- Ga2PSb in P1, No. 1, neutral Sb vacancy (VSb) (site 2 of 3), vs. pure elements, 24 atoms/cell: MACE-MPA-0 (machine-learned potential) formation energy 2.0 eV
- In4Al4PAs7 in R3m, No. 160, neutral Al vacancy (VAl) (site 3 of 4), vs. pure elements, 48 atoms/cell: DFT-r2SCAN (remark: doubtful) formation energy 3.8 eV